Simulation summary

r²SCAN run on Cu2 F6 Ti1 in P-31m finished: computed VBM–CBM gap = 0.9 eV
optPBE-vdW run on B4 Co3 Ni1 in Pm finished: computed VBM–CBM gap = 0.0 eV
HSE run on Mg4LaIr2 in P42/mnm finished: computed VBM–CBM gap = 0.0 eV
HSE run on Mo3 V1, (010)-cut slab, slab thickness ca. 9 Å, Miller indices {110} in the underlying cubic lattice, Ta substitution at the outermost V positions finished: computed VBM–CBM gap = 0.0 eV
r²SCAN run on Sc7 Y3 in C2/m, (110) surface, film thickness 9.0 Å finished: computed VBM–CBM gap = 0.0 eV
HSE run on Al5 Cu1 Y3, (10-10)-cut slab, roughly 12 angstroms thick, using the ordered phase's crystallographic axes, outermost yttrium atoms replaced by lutetium finished: computed VBM–CBM gap = 0.0 eV
HSE run on ordered BeHg0.5Zn0.5S2 in Cm, (010) surface, film thickness 5.5 Å finished: computed VBM–CBM gap = 3.2 eV
HSE run on Ba1 Ga1 Pd2 in Pmmn, (010) surface, film thickness 13.9 Å finished: computed VBM–CBM gap = 0.0 eV
SCAN0 run on K2LiAgSe2 in P-4m2 finished: computed VBM–CBM gap = 3.1 eV
HSE run on Ta4Pt in I4/m finished: computed VBM–CBM gap = 0.0 eV
HSE run on Ir1 Mg4 Rh3 in R-3m, (10-10) surface, film thickness 5.0 Å finished: computed VBM–CBM gap = 0.0 eV
HSE run on Br1 Cl3 Mo1 in Immm finished: computed VBM–CBM gap = 1.0 eV
HSE run on BiSb2GaSe6 in Cm, sheet, 1 layer finished: computed VBM–CBM gap = 1.1 eV
HSE run on Au6 Bi1 Sn3 in Cmc21 finished: computed VBM–CBM gap = 0.0 eV
GGA-PBEsol run on Nb2Ru in P-3m1 finished: computed VBM–CBM gap = 0.0 eV
WC run on Cu3 Ga1 Mg2 in P63/mmc finished: computed VBM–CBM gap = 0.0 eV
HSE run on AlB2N2P in I-4m2, (100) surface, 8.9 Å film finished: computed VBM–CBM gap = 1.5 eV
HISS run on Ni2 Ti13 in P-1, (110) surface, film thickness 8.3 Å finished: computed VBM–CBM gap = 0.0 eV
HSE run on Al3 Co1 Ni1 Rh1 in P3m1, (11-20) surface, film thickness 4.1 Å finished: computed VBM–CBM gap = 0.0 eV
HSE run on Bi1 Mg2 Sb1 Sr1 in Cm finished: computed VBM–CBM gap = 1.4 eV
r²SCAN run on half-Heusler MgPdSb, (110) surface, film thickness 6.6 Å finished: computed VBM–CBM gap = 0.0 eV
HSE run on Nb2 W5 in R-3m, (0001) surface, film thickness 6.4 Å finished: computed VBM–CBM gap = 0.0 eV
GGA-PBEsol run on EuIrSn2 in Cmcm finished: computed VBM–CBM gap = 0.0 eV
r²SCAN-L run on ordered ZrIn0.5Al0.375Ga0.125 in I4/mmm finished: computed VBM–CBM gap = 0.0 eV